| Crystal | System | Functional | Remark | Slab excess energy over the bulk crystal and isolated HF and H2O at 0 K, divided by the combined area of both faces [J m⁻²] | E_rel w.r.t. bulk monoclinic P21/c, HF(g) and H2O(g) at 0 K [meV per cation] | ΔE_rxn per surface charge pair for bare slab + HF → modified slab + H2O [eV] |
|---|---|---|---|---|---|---|
| freestanding (111)-oriented HfO2 thin film 5 cation layers thick, cut from the ferroelectric orthorhombic Pca2_1 phase | polar axis c, with 2 × (F⁻ added on the positive face and O replaced by F on the negative face) per 45 Å² cell | LDA on r2SCAN+rVV10 geometries | not checked against measurements; includes the effect of the field from its faces' net charge | 0.539 | 199.6 | -3.168 |